{"formula": "CaCoF4", "sg": "I41/a", "case": "(001) surface, 5.5 Å film", "xc": "r²SCAN+rVV10", "ionization energy [eV]": 5.7}
{"formula": "monoclinic BiTe₂", "sg": "C2/m, No. 12", "case": "atomically thin sheet, number of layers: 3", "xc": "r²SCAN+D3(BJ)", "ionization energy [eV]": 4.6}